DFT results

Within LDA, tetragonal ZrPtPd$_2$ in P4/mmm is found to have a softest optical mode frequency at q = 0 (negative if unstable) of 134.5 cm-1. tau-MnAl in P4/mmm (-0.8% biaxial strain in the (110) plane) was studied in SevenNet-l3i5 (machine-learned potential), where its mean atomic volume equals 13.1 Å3/atom. trigonal Ga$_6$N$_5$As in P31m was studied in r²SCAN, where its mean atomic volume equals 12.9 Å3/atom. Within r²SCAN, orthorhombic Li$_2$PdF$_3$Cl in Amm2 is found to have a softest optical mode frequency at q = 0 (negative if unstable) of -101.6 cm-1.